crystal  space group  system  functional  remark  specific surface energy [J/m^2]  expt.
Ca2SeTe  R3m, no. 160  (11-20) surface, 7.1 Å film  r2SCAN meta-GGA  -  0.43  -
CuAl4  C2/m, no. 12  (001) surface, 11.9 Å film  MACE-MPA-0 (machine-learned potential)  -  0.74  -
platinum digermanide (PtGe2)  Pnnm, no. 58  (010) surface, 9.3 Å film  DFT-LDA  doubtful: it includes the strain energy of another functional's geometry  1.42  -
LaIrGe3  I4mm  (100) surface, 6.6 Å film  PET-OMAD-S (machine-learned potential)  -  0.99  -
CoCu  R-3m, no. 166  (11-20) surface, 6.2 Å film  PET-OMat-S (machine-learned potential)  -  2.02  -
TiTaAl4  Amm2  (010) surface, 5.9 Å film  r2SCAN meta-GGA  doubtful: it includes the strain energy of another functional's geometry  1.97  -
tetragonal zirconium(IV) oxide  -  (100) surface, 3.6 Å film  SevenNet-l3i5 (machine-learned potential)  -  0.78  ZrO2 (tetragonal, P42/nmc): mean surface energy 0.9 J/m² (powder, nanostructure, surface enthalpy, nanocrystalline, area from XRD crystallite size, oxide melt solution calorimetry)
CdZnSSe  Pmc21, no. 26  (010) surface, 21.1 Å film  PET-MAD-S 1.6+D3(BJ) (machine-learned potential)  -  0.56  -
B2 AgCd  -  (110) surface, 4.7 Å film  SevenNet-0 (machine-learned potential)  -  0.53  -
ScInN2  P3m1, no. 156  (11-20) surface, 5.3 Å film  r²SCAN+D3(BJ)-ATM  -  1.80  -
LiRuGa2  Fm-3m, no. 225  (110) surface, 8.6 Å film  PET-OMAD-S (machine-learned potential)  -  1.06  -
strontium zirconium trioxide (SrZrO3)  Pnma, no. 62  (100) surface, 8.7 Å film  MACE-MPA-0 (machine-learned potential)  -  1.09  -
coloradoite (mercury(II) telluride)  -  (110) surface, 4.7 Å film  DFT-LDA  doubtful: it includes the strain energy of another functional's geometry  0.21  -
ZrV2N3  P-3m1, no. 164  (10-10) surface, 7.8 Å film  DFT (PBEsol)  -  2.16  -
PdTe2  Pa-3  (001) surface, 13.1 Å film  PET-MAD-S 1.6 (machine-learned potential)  -  0.18  -
BaSbBr  Fdd2, no. 43  (010) surface, 7.7 Å film  PW91  -  0.30  -
Zn6SeTe5  C2, no. 5  (100) surface, 19.1 Å film  DFT (PBE)  doubtful: it includes the strain energy of another functional's geometry  0.22  -
Mg4Zn3O7  C2/m, no. 12  (100) surface, 9.5 Å film  r2SCAN meta-GGA  -  1.43  -
PdAu  P4/nmm, no. 129  (100) surface, 5.7 Å film  r2SCAN meta-GGA  doubtful: it includes the strain energy of another functional's geometry  1.37  -
Mn3Pt  P63/mmc  (0001) surface, 5.9 Å film  DFT-LDA  doubtful  3.28  -
dhcp K  P63/mmc  (10-10) surface, 16.3 Å film  DFT (PBE)  -  0.11  K (bcc, Im-3m): mean surface energy 0.149 J/m²
InGaBi2  P3m1, no. 156  (11-20) surface, 4.6 Å film  MACE-MPA-0 (machine-learned potential)  -  0.23  -
Li2NbBiO6  R-3, no. 148  (11-20) surface, 7.8 Å film  MACE-MPA-0 (machine-learned potential)  -  0.72  -
SrCa3O4  R-3m, no. 166  (11-20) surface, 8.6 Å film  SevenNet-l3i5 (machine-learned potential)  -  1.36  -